Computed values

We ran rev-vdW-DF2 on Co(CO) adsorbed on Co/Si-terminated CoSi(100) precovered with 8.5 SiCl per nm² (1.17 nm² cell) (remark: the layer rearranges into a higher form than its reference, and a lower one may exist; the search may have missed a lower arrangement of the layer) and found that its minimum adsorbate–surface Co–Si distance is 2.24 Å, its shortest bond between an Co atom of the adsorbate and an Co atom of the surface is 2.65 Å, its Co–C bond distance in the adsorbate is 1.73 Å and its C–O bond distance in the adsorbate is 1.16 Å. When Co(tmeda) adsorbed on Si-terminated CoSi2(111) precovered with 2.7 Co per nm² (1.12 nm² cell, tmeda: tetramethylethylenediamine) is calculated with rev-vdW-DF2, the minimum adsorbate–surface Co–Si distance is 2.25 Å, the shortest bond between an Co atom of the adsorbate and an Co atom of the surface is 2.56 Å, the minimum adsorbate–surface N–Co distance is 2.10 Å, the Co–N bond distance in the adsorbate is 2.10 Å, the r_max(C–N), adsorbate-internal bonds is 1.50 Å and the C-C bond length of the adsorbed species is 1.53 Å.